Calculated properties

A neutral Y vacancy in Y3Ag3SnSe8 (space group R-3m) (30-atom cell, from the pure elements) was studied in r²SCAN, where its formation enthalpy equals 7.09 eV.
Neutral copper in an interstitial position in BH4Li phase III (cell size N_atoms = 48) was studied in TASK, where its largest local magnetic moment (spin contribution) equals 0.164 μB.
Within r²SCAN, Ge substituting for Si (3-fold site) in Hf2Ni2Si3 (space group P21/m) (1 in 12) is found to have a substitutional energy of 0.52 eV.
Within PBEsol, CoPt5(10-10) (space group P-62m, hexagonal) (8.2 Å thick film) is found to have a γ_surf of 2.30 J m⁻².
MoCo3Si2Ge2 (space group P1) was studied in rMS-RPBEl, where its DOS within ~0.4 eV of E_F equals 0.741 states/eV per atom.
The (010) surface of CaZrO3 (space group Cmcm) (20.7 Å film) was studied in PBEsol, where its CBM depth below vacuum equals 1.27 eV.
Within r²SCAN, CoRhSb4 (space group Pc, monoclinic) is found to have a ΔH_f of -0.30 eV atom⁻¹.
Within rVV10, substitutional tungsten on the molybdenum site in Mo2Nb2O11 (space group R-3m, rhombohedral) (1 out of 4) is found to have a substitutional energy of -0.59 eV.
A neutral titanium antisite on the hafnium site in ordered Hf0.5Ti0.5Rh3 (space group P4/mmm, tetragonal) (32-atom cell, chemical potentials of the pure elements) was studied in PET-MAD-S 1.6 (machine-learned potential), where its formation enthalpy equals 0.45 eV.
Within optPBE-vdW, S substituting for F in PdNF (space group P-1) (1 in 12) (remark: doubtful: it includes the strain energy of another functional's geometry) is found to have a substitutional energy of 1.75 eV.
Within r²SCAN, monoclinic FOSc(010) (space group P21/c, monoclinic) (10.2 Å thick film) is found to have an ionization potential (IP) of 3.91 eV.
Within TM, substitutional gallium on the germanium site in AlGeO5Y (space group Pbam, orthorhombic) (1 out of 4) is found to have a total magnetic moment per cell of 1 μB and a largest local magnetic moment (spin contribution) of 0.175 μB.
Within HSE06, a neutral oxygen-site vacancy (site 3 of 4) in monazite-type CaO4S (cell size N_atoms = 24) is found to have a calculated largest energy gap near the Fermi level of 6.909 eV and a calculated HOMO-LUMO gap of 6.909 eV.
Substitutional vanadium on the molybdenum site (site 2 of 4) in Mo7Ta (space group R-3m, rhombohedral) (1 out of 28) was studied in HSE06, where its DOS within ~0.4 eV of E_F equals 0.386 states/eV per atom.
Within r²SCAN, IrLu4O12Sc2 (space group P1, triclinic) is found to have a ΔH_f of -3.22 eV atom⁻¹.
A 2D sheet of NiSe (space group R-3m, rhombohedral) (1 ML) was studied in PBEsol+DMFT, where its largest screened d-shell local moment in the paramagnetic phase equals 0.116 μB, its largest instantaneous d-shell magnetic moment equals 1.076 μB and its quasiparticle mass enhancement factor m*/m_b equals 1.338.
Within HSE06, Ni2P3Ti4(010) (space group Amm2, orthorhombic) (10.7 Å thick film) is found to have a calculated energy gap of 0.00 eV.
Within PET-OMat-S (machine-learned potential), AuBa4Rh (space group P4/mmm, tetragonal) is found to have a ΔH_f of -0.31 eV atom⁻¹.
Within PET-OMat-S (machine-learned potential), a neutral molybdenum-site vacancy (site 2 of 3) in Mo3NbSe6Te2 (space group P3m1, trigonal) (36-atom cell, chemical potentials of the pure elements) (remark: doubtful: it includes the strain energy of another functional's geometry) is found to have a formation enthalpy of 3.41 eV.
KUO3 (space group Pm-3m) was studied in HSE06, where its calculated energy gap equals 3.45 eV.
Within DD-RSH-CAM, Nb substituting for Ta in wolframite-type ScTaO4 (space group P2/c) (1 in 4) is found to have a calculated largest energy gap near the Fermi level of 6.658 eV and a calculated HOMO-LUMO gap of 6.658 eV.
Within r2SCAN+D4, AlFH5Lu (space group I4mm, tetragonal) (remark: doubtful: it includes the strain energy of another functional's geometry) is found to have a ΔH_f of -0.84 eV atom⁻¹.
Within mBEEF, a (010)-oriented slab of RuTa (roughly 10 Å in thickness, outermost Ru sites occupied by Co) is found to have a calculated energy gap of 0.00 eV.
Within HSE06@PBE, a 2D sheet of ordered GaSe0.75S0.25 (space group Cm, monoclinic) (N = 2 layers) is found to have a calculated E_g (direct) of 2.512 eV.